Computed values

At the r²SCAN+rVV10 level, the reaction Ta-O + HF → Ta-F + H-O of one molecule with one Ta-O bond in glassy Ta₂O₅ (scission of a representative 1.84 Å bond, with 6 O around the attacked tantalum and 2 Ta subtending 145° at the leaving oxygen) (remark: this method missed its lab check on reaction energies; a learned potential made the glass; other bonds change too; the search is unsure in glasses with a metal; the attacked bond doesn't fully break) shows an E(product) − E(empty glass) − E(free molecule) of -0.07 eV.
At the RPBE//rev-vdW-DF2 level, CH₃CHCHC* → CH₃CCHC* + H* on Ru(101̄1) (remark: not checked against measurements) shows a reaction energy E_rxn, non-interacting separate adsorbates of -0.12 eV.
At the r²SCAN+rVV10 level, the reaction O-H* + MoOF4 → O-MoOF3* + HF on amorphous MoO₃ with 4.1 OH/nm² (model of the native oxide on Mo) (1.46 nm² surface unit cell) (remark: not checked against measurements; one patch of a glass that a learned potential made; other bonds change too; the product isn't quite the equation's) shows an E(separated products) − E(separated reactants) of 0.19 eV.
According to r²SCAN+rVV10//rev-vdW-DF2, the reaction Ta(NH)Br2* → TaNBr2* + H* on N-terminated ε-TaN(10-11) (remark: this method puts whole depositions too far uphill) has a reaction energy E_rxn, non-interacting separate adsorbates of -0.74 eV.
At the r²SCAN+rVV10 level, the reaction B-C + H2 → B-H + H-C of one molecule with one B-C bond in a-SiBCN (8 at.% H, Si₂₈B₂₄N₅₄C₈H₁₀ supercell) (mean value for 3 representative bonds) (remark: this method missed its lab check on reaction energies; the glass is a bond-switching model; this glass's gap and easiest reactions may be those of defects) shows an E(product) − E(empty glass) − E(free molecule) of 0.45 eV.
According to optB88-vdW//r²SCAN+rVV10, the reaction [C6H5N]H* + MoCl5 → [C6H5N]MoCl4* + HCl at a full inhibitor layer of aniline (bound by aniline + OH* → C6H6N* + H2O; 3.6 per nm²) on wurtzite-type CoO(0001) surface with a bridging OH coverage of 5.7 nm⁻² (model of the native oxide of Co) (1.40 nm² surface unit cell) (remark: not checked against measurements; the separated products may be too high; this method nearly closes the oxide's gap) has an E(separated products) − E(separated reactants) of -0.48 eV.
At the rev-vdW-DF2//r²SCAN+rVV10 level, the reaction [C4H10O3P]* + Ru(tmm)(CO)3 → [C4H10O3P]Ru(tmm)(CO)2* + CO (Ru(tmm)(CO)3 = tricarbonyl(trimethylenemethane)ruthenium) at a full inhibitor layer of butylphosphonic acid (bound by BuPO3H2 + OH* → PC4H10O3* + H2O; 1.4 per nm²), less one molecule per cell, on amorphous WO₃ with an OH density of 4.1 nm⁻², as a model of native W oxide (1.46 nm² surface unit cell) (remark: not checked against measurements; one patch of a glass that a learned potential made) shows a ΔE_r for forming the adsorbed products from the non-interacting reactants of 1.21 eV and an E(separated products) − E(separated reactants) of 1.40 eV.
According to optB88-vdW//rev-vdW-DF2, CH₂N* → HCN* + H* on the Si-terminated (101̄1) surface of hexagonal MoSi₂ (remark: not checked against measurements) has a reaction energy E_rxn, non-interacting separate adsorbates of -0.16 eV.
At the optB88-vdW//rev-vdW-DF2 level, the HF* + O* -> OH* + F* step on the Cu(111) slab (remark: not checked against measurements) shows a reaction energy E_rxn, non-interacting separate adsorbates of -0.83 eV.
At the HSE06-D3(BJ)//r²SCAN+rVV10 level, the reaction O-[C6H15Si]* + MoO2Cl2 → O-MoOCl2(O[C6H15Si])* at a full inhibitor layer of butyl(dimethylamino)dimethylsilane (bound by SiMe2(nBu)(NMe2) + H* → SiC6H15* + C2H7N; 2.7 per nm²), less one molecule per cell, on amorphous Al2O3 with 7.2 OH per nm² (1.11 nm² cell) (remark: not checked against measurements; one patch of a glass that a learned potential made; the reference layer relaxed to a lower form; the slab has a lower form) shows a ΔE_r for forming the adsorbed products from the non-interacting reactants of -1.36 eV.
At the optB88-vdW//rev-vdW-DF2 level, the dissociation of adsorbed Al(N(CH₃)₂)2F into adsorbed Al(N(CH₃)₂)F and N(CH₃)₂ on Al/Rh-terminated RhAl(110) (remark: this method puts whole depositions too far uphill) shows a reaction energy E_rxn, non-interacting separate adsorbates of 0.34 eV.
According to r²SCAN+rVV10//rev-vdW-DF2, the reaction Ir(EtCp)* → Ir* + (EtCp)* on Al/Ir-terminated IrAl(110) (remark: this method puts whole depositions too far uphill) has a reaction energy E_rxn, non-interacting separate adsorbates of 1.19 eV.
At the r²SCAN+rVV10//rev-vdW-DF2 level, the bimolecular surface reaction of IrCl(CO)₃ and SiH₃ adsorbates to Ir(CO)₃ and SiH₃Cl adsorbates on the (111) face of iridium (remark: this method puts whole depositions too far uphill) shows a reaction energy E_rxn, non-interacting separate adsorbates of 0.92 eV.
According to rev-vdW-DF2, the reaction (CH3)3CN* → CH3C(CH2)(CH3)N* + H* on Mo(110) (remark: not checked against measurements) has a reaction energy E_rxn, non-interacting separate adsorbates of -0.26 eV.
At the optB88-vdW//rev-vdW-DF2 level, Al(CH₃)₃* + ScI₃* -> Al(CH₃)₃I* + ScI₂* on Al/Sc-terminated Al₃Sc (111) (remark: this method puts whole depositions too far uphill; an adsorbate has partly split) shows a reaction energy E_rxn, non-interacting separate adsorbates of 1.00 eV.
According to optB88-vdW//r²SCAN+rVV10, the reaction [C4H7O]* + Hf(NMe2)4 → NMe2* + [C4H7O]Hf(NMe2)3* (Hf(NMe2)4 = tetrakis(dimethylamido)hafnium) at a full inhibitor layer of butanal (bound by butanal → C4H7O* + ½ H2; 5.6 per nm²), less one molecule per cell, on pristine (100) surface of TiN (1.78 nm² surface unit cell) (remark: not checked against measurements) has a ΔE_r for forming the adsorbed products from the non-interacting reactants of 0.52 eV.